Calculated properties

Compound, System, Method, Remark, Nuclear quadrupole coupling constant C_Q of ¹⁷O [MHz], EFG asymmetry parameter η
amorphous InGaZnO4 (a-InGaZnO4), "O atom (bonded to 2 Ga and 1 Zn; 3.14 Å from the defect) at interstitial H (charge -1; as a hydroxyl; nearest metals Zn at 2.3 Å, In at 2.4 Å, Zn at 2.4 Å, Zn at 2.5 Å and Zn at 2.8 Å)", r2SCAN, "such values missed their lab check; a learned potential made the glass; it may ionize in a larger cell; metals trap two of the electrons, and in HSE06 such forms are almost never as stable as charge +1; includes a lasting rearrangement of the glass", 4.14, 0.35